First-principles data

BaSc₂S₂Se₂ (Cccm, orthorhombic) was studied in vdW-DF3-opt1, where its formation energy per atom equals -1.86 eV atom⁻¹.
Within PBEsol, MgGa₂S₄ (P4̄2m, tetragonal) is found to have a calculated minimum direct energy gap of 2.130 eV.
LaZn₄ (I4/mmm, tetragonal) was studied in PBEsol, where its density of states within about 0.2 eV of the Fermi energy equals 0.335 states/eV per atom, its direction-averaged ωp equals 4.932 eV, its unscreened plasma energy in the basal plane equals 4.567 eV, its free-carrier plasma energy in the c direction equals 5.591 eV, its ρ × λ (directional average) equals 15.58 10⁻¹⁶ Ω m² and its in-plane ρ0 × λ (⊥ c) equals 18.14 10⁻¹⁶ Ω m².
Within r2SCAN, Ti₆SeO₅ (P6̄2m, hexagonal) (ε_biax = -2% in the (101̄0) plane) is found to have a lowest optical phonon frequency at Γ (imaginary shown as negative) of 180.5 cm^-1.
Within PBEsol, delta-TaNO (-4.5% biaxial strain in (001), no Poisson relaxation) is found to have a strain energy Es of 113.8 meV per atom and an average in-plane stress (σxx + σyy)/2 (tensile > 0) of -33.32 GPa.
HfRhCuZn (I-4m2) was studied in mBEEF, where its cell volume per atom equals 14.6 Å³ per atom.
cubic perovskite BaZrS₃ was studied in PBEsol, where its lowest optical phonon frequency at Γ (imaginary shown as negative) equals -49.94 cm^-1 and its optical birefringence (extraordinary minus ordinary) equals 0.000.
Ge2SSe2Te (P3m1) was studied in optB86b-vdW, where its density of states within about 0.2 eV of the Fermi energy equals 0.547 states/eV per atom.